First-principles data

Crystal	Symmetry	Case	Method	Remark	Result
SrBaRu2O6	Fm-3m	at 2 GPa	GGA-PBE	-	lattice parameter along the a axis 7.974 angstrom; volumetric mass density 6.853 g cm⁻³; mean nearest-neighbour distance 2.159 angstrom; shortest O nearest-neighbour distance 1.993 angstrom; longest O bond length in the first coordination shell 1.993 angstrom; volume strain εV -1.193 %
monoclinic NiPdGeSi	Pm, #6	-	SevenNet-0 (machine-learned potential)	without LO-TO splitting	maximum zone-center phonon frequency (no LO-TO splitting) 334 1/cm
trigonal Ge2Ga2Te5	P-3m1, #164	-	rev-vdW-DF2	-	N(E) within ~0.2 eV of EF 0.392 states/eV per atom
Mo2SSe3	P3m1	+1.2% uniaxial strain along [0001]	PBE+D3(BJ)	-	strain averaged over the two transverse directions -0.059 %
MnNi2Si	Fm-3m	-	WC	-	computed band-gap energy 0.00 eV
rhombohedral Au3AgO2	R-3m, #166	+0.75% biaxial strain in the (0001) plane	TPSS	-	average electron effective mass 0.78 m₀
orthorhombic Al5Ti3	Pmmm, #47	-	GGA-PBEsol	-	N(E) within ~0.2 eV of EF 0.581 states/eV per atom
hexagonal SbNbAs2F2	P-6m2, #187	-	PBE+D3(BJ)	-	volumetric mass density 6.327 g cm⁻³; mean nearest-neighbour distance 2.581 angstrom; lattice parameter along the a axis 3.072 angstrom; length of lattice vector c 12.93 angstrom; ⟨d⟩ from the F site to its 3 NNs 2.434 angstrom
rhombohedral FeLaSr2O6	R-3, #148	-	GGA-PBE	-	average electron effective mass 1.05 m₀
Ga3Al3N5P	Cm	-	MACE-MPA-0 (machine-learned potential)	-	G_Hill 77.87 GPa; E_VRH 196.0 GPa
CO2	P3221	at 5 GPa	GLLB-SC	-	average electron effective mass 1.24 m₀
cubic ErSb	Fm-3m, #225	on the lattice of ErAs	WC	-	computed band-gap energy 0.00 eV
cubic S	Pm-3m, #221	+0.5% uniaxial strain along [111]	GGA-PBE	doubtful: the k-mesh, or the interpolation on it, may be too coarse	ΔE vs. the undeformed cell -0.063 meV atom⁻¹; uniaxial stress (tension positive) -0.100 GPa
tetragonal Ag2YP2	I4/mmm, #139	-	r²SCAN	-	N(E) within ~0.2 eV of EF 0.379 states/eV per atom
tetragonal TaGaSn2O6	P4/mmm, #123	-	HSE06@PBE	-	computed band-gap energy 2.59 eV
Li3Ni3VO8	R-3m	-	r²SCAN	-	maximum local spin moment 1.230 μ_B